Zr8H9 (Fm-3m); DFT-r2SCAN; net spin moment 0.00 μ_B/atom